Calculated properties

rev-vdW-DF2 run on SiH2Cl adsorbed on Si-terminated CoSi2(111) precovered with 2.7 Me-amd per nm², 1.49 nm² cell, Me-amd: N,N'-dimethylacetamidinate (remark: the layer has a lower arrangement that the search missed) finished: nearest surface Co distance from adsorbate Si = 2.28 Å, shortest bond from adsorbate Si to surface Si = 2.65 Å, intra-adsorbate Si–H bond length = 1.50 Å, intra-adsorbate Si–Cl bond length = 2.22 Å
r²SCAN run on amorphous Ga-Zn oxide (Ga:Zn = 1:2), O atom (bonded to 3 Zn; to 4 Zn without the defect; 3.01 Å from the defect) at an O vacancy (charge +2; the missing O was bonded to 1 Ga and 2 Zn; nearest metals Ga at 1.9 Å, Zn at 2.6 Å, Zn at 3.0 Å, Ga at 3.0 Å and Zn at 3.6 Å) (remark: not checked against measurements; a learned potential made the glass; without the cell's charged background, about 0.2 eV higher per unit of positive charge; with the core hole its sign may differ) finished: O 1s BE shift (initial state only) vs. mean O BE of the defect-free film = -1.18 eV, change in the atom's initial-state O 1s binding energy on introducing the defect = -0.27 eV
r²SCAN+rVV10 run on ZrO2 + 3.12 at.% Si + 3.12 at.% Sn (cation basis), orthorhombic Pbca, antipolar, zero stress, one Zr30SiSnO64 special quasirandom structure (SQS) (remark: not checked against measurements) finished: pseudocubic short-axis length = 5.021 Å, intermediate edge length of the pseudocubic cell = 5.081 Å, longest pseudocubic lattice constant = 5.239 Å
r²SCAN run on In-Ga-Zn oxide (amorphous, 1:4:1 metal atomic ratio), Ga atom (bonded to 4 O; to 5 O without the defect; 2.30 Å from the defect) at an O vacancy with one H 3.1 Å away (charge -1; as H on metal; the missing O was bonded to 3 Ga; the metals nearest to the vacant site are Ga at 1.6 Å, Ga at 2.3 Å, Ga at 2.6 Å, Ga at 3.0 Å and Zn at 3.2 Å) (remark: not checked against measurements; a learned potential made the glass; it may ionize in a larger cell; metals trap two of the electrons, and in HSE06 such forms are almost never as stable as charge +1; includes a lasting rearrangement of the glass; without the cell's charged background, about 0.2 eV higher per unit of positive charge; with the core hole its sign may differ) finished: Ga 1s BE shift (initial state only) vs. mean Ga BE of the defect-free film = 0.00 eV, change in the atom's initial-state Ga 1s binding energy on introducing the defect = 0.06 eV
HSE06 on r²SCAN geometries run on In-Ga-Zn oxide (amorphous, 4:1:1 metal atomic ratio), O atom (bonded to 2 In and 1 Ga; to 3 In and 1 Ga without the defect; 2.90 Å from the defect) at an O vacancy holding one H (charge +1; as H on metal; the missing O was bonded to 3 In; nearest metals In at 2.1 Å, In at 2.2 Å, In at 2.2 Å, In at 3.0 Å and In at 3.5 Å) (remark: such values missed their lab check; a learned potential made the glass; the sign means little, as η is near 1) finished: ¹⁷O NMR quadrupolar coupling parameter C_Q = 3.47 MHz
rev-vdW-DF2 run on AlN(10-10) with 1 ML NH2 atop surface Al and 1 ML H atop surface N (one per site), band of the scissor of NH2 bonded to Al and Hf (one mode per cell) at the reacting site after the step N-H* + N-Hf(NH2)3* → (N)2Hf(NH2)2* + NH3 (earlier: HfCl4 binds at N-H and loses Cl as HCl, then NH3 replaces the grafted group's Cl with NH2, releasing HCl (three times)), 0.9 nm² per periodic cell (remark: the product may have lower forms) finished: harmonic frequency ω = 1431 1/cm
transition-state theory with Eckart tunneling on PBE0-D3(BJ)//ωB97X-D3(BJ) run on gas-phase silylation Ru(acac)2(CO)2 + SiH2Cl2 → Ru(SiHCl2)(acac)(CO)2 + Hacac, Hacac: acetylacetone (enol), acac: acetylacetonate (remark: not checked against measurements; part of the path wasn't followed, so the barrier may be higher) finished: log10(k_∞/cm³ molecule⁻¹ s⁻¹) at 100 °C = -25.1, log10(k_∞/cm³ molecule⁻¹ s⁻¹) at 200 °C = -23.1, log10(k_∞/cm³ molecule⁻¹ s⁻¹) at 300 °C = -21.7, log10(k_∞/cm³ molecule⁻¹ s⁻¹) at 400 °C = -20.7
r²SCAN+rVV10 run on Si(100)(2×1) with 0.5 ML NH2 and 0.5 ML H paired on each dimer, with NH2 confined to one side of the row, Al atom (bonded to O and 2 C, and to N of the surface) of intact adsorbed AlMe2(OiPr), adsorbed at a surface density of 0.85 × 10¹⁴ per cm² finished: aluminum–oxygen bond length = 1.76 Å, aluminum–carbon bond length = 1.97 Å, Al–N(surf) bond length = 2.02 Å, vertical distance above the highest heavy atom of the adsorbate-free surface = 1.7 Å
harmonic transition-state theory on RPBE//rev-vdW-DF2 run on surface reaction CHCHCHCHCO* + O* ⟶ CCHCHCHCO* + OH* on the Pt(111) slab finished: log10 of the forward rate coefficient in s⁻¹ per surface site at 200 °C, for unit coverages of the reactants = -1.6, log10 of the forward rate coefficient in s⁻¹ per surface site at 300 °C, for unit coverages of the reactants = 1.0, log10 of the forward rate coefficient in s⁻¹ per surface site at 400 °C, for unit coverages of the reactants = 2.8, lg(k_rev/s⁻¹) at 300 °C, site-normalised, unit coverages = -0.2
r²SCAN+rVV10 run on Si0.5Ge0.5(100)-2×1 with one H saturating the dangling bond of each dimer atom, etch step (*Ge)(*Si)GeF2 + HF(g) → (*Ge)GeF3 + *SiH (HF breaking the Ge-Si back bond; once the site has reacted with 1 HF), Ge with initial-state bonds to F at 1.75 and 1.77 Å, to Si at 2.39 Å and to Ge at 2.43 Å, 2.39 Å bond cleaving, in a 1.22 nm² cell (remark: one random arrangement of the alloy) finished: Ge-F distance at the transition state (a bond that the reaction forms) = 1.96 Å, Si-H distance at the transition state (a bond that the reaction forms) = 1.78 Å, scissile F–H bond length in the transition structure = 1.19 Å, scissile Ge–Si bond length in the transition structure = 2.92 Å, lower-bound value of the transition structure's imaginary frequency = 899 1/cm
harmonic transition-state theory on optB88-vdW//rev-vdW-DF2 run on elementary step Ru(CH2C(CH)CH2)(CO)3* → Ru(CO)3* + CH2C(CH)CH2* over Al–Ru-terminated RuAl(110) (remark: the same calculation in rev-vdW-DF2 missed its lab check on barriers; a ligand is bound by another atom than usual; the barrier may be far too high, as the path may not begin at the reactant's lowest pose) finished: log10 of the forward rate coefficient in s⁻¹ at 200 °C = 6.0, log10 of the forward rate coefficient in s⁻¹ at 300 °C = 7.2, log10 of the forward rate coefficient in s⁻¹ at 400 °C = 8.1
HSE06 on r²SCAN geometries run on amorphous In-Ga-Zn oxide (In:Ga:Zn = 4:2:3), O atom (bonded to 2 In and 2 Zn; 2.62 Å from the defect) at an O vacancy with one H 3.5 Å away (charge -1; as H on metal; the missing O was bonded to 3 In and 1 Zn; the metals nearest to the vacant site are In at 1.9 Å, In at 2.2 Å, In at 2.2 Å, In at 2.4 Å and Zn at 2.9 Å) (remark: such values missed their lab check; a learned potential made the glass; it may ionize in a larger cell; metals trap two of the electrons, and in HSE06 such forms are almost never as stable as charge +1) finished: ¹⁷O NMR quadrupolar coupling parameter C_Q = 3.15 MHz
PBEsol + non-self-consistent spin-orbit coupling on rescaled r²SCAN geometries run on iridium monosilicide (Pnma, #62), suspended (101)-oriented film, 0.83 nm in thickness,, 12 atomic planes, Ir termination top and bottom, bulk-truncated d_12(Ir–Si) = 0.21 Å, 300 K, I ∥ [10-1] (remark: not checked against measurements; functionals differ widely on its moments) finished: ballistic conductance per unit width at E − E_F = -0.2 eV = 2.97 G₀/nm, ballistic conductance per unit width at E − E_F = -0.1 eV = 3.52 G₀/nm, ballistic conductance per unit width at E − E_F = +0.1 eV = 3.98 G₀/nm, ballistic conductance per unit width at E − E_F = +0.2 eV = 4.22 G₀/nm
PBEsol on HSE06 geometries run on α-Al2O3 (R-3c), F on O's site next to Zr on Al's site, charge -1, spin 1/2, about C1 symmetry, nucleus: Al with 5 O at 1.89 to 2.05 Å, 3.06 Å from the atom with the most spin (remark: the isotropic part lacks core polarization) finished: isotropic component of the aluminum-27 hyperfine interaction = -18.1 MHz, b(²⁷Al) = (A_∥ − A_iso)/2 = 2.32 MHz
transition-state theory on RPBE with rev-vdW-DF2's prefactor run on a single V adatom on bare θ-TaN(0001), ending in Ta (remark: the same calculation in r2SCAN+rVV10 missed its lab check on barriers; only a scale, as the barrier is under 3 kT) finished: site-to-site jump frequency per path along the easiest direction at 250 °C = 1.3e+11 s⁻¹, site-to-site jump frequency per path along the easiest direction at 400 °C = 2.4e+11 s⁻¹
RPBE//rev-vdW-DF2 run on HCOOH(ads) → CHOH(ads) + O(ads) on Ru(10-15) at a PhEt precoverage of 1.8 nm⁻², 1.69 nm² cell, PhEt: ethylbenzene (remark: an adsorbed state may be short-lived) finished: energy barrier for the surface reaction from the adsorbed initial state = 0.91 eV